Calculated properties

Calculations on Zn4SSe2Te (I-42m, #121) with BEEF-vdW yield an elastic Debye temperature θ_D of 265.5 K.
Calculations on GaAl2MoSc2 (C2/m, #12) with GGA-PBEsol yield a density of states N(E) averaged over approximately E_F ± 0.4 eV of 0.724 states/eV per atom, a Hill-averaged shear modulus G_H of 68.68 GPa, a VRH-averaged elastic modulus E of 171.4 GPa, a maximum phonon frequency at Γ (simulation cell) of 432.6 cm^-1, a ΔE_mix vs. R-3m Sc2MoAl3 and R-3m Sc2MoGa3 of -7.987 meV atom⁻¹ and a ν (Hill average) of 0.248.
Calculations on Ca2ScTaO6 (P4/mmm) with SevenNet-0 (machine-learned potential) yield a lowest optical phonon frequency at Γ (imaginary shown as negative) of -223.6 cm^-1.
With r²SCAN, we obtain for KNaZn2Sb2 (P-3m1) (remark: doubtful: two programs disagree under PBEsol) a c-axis length of 9.713 angstrom.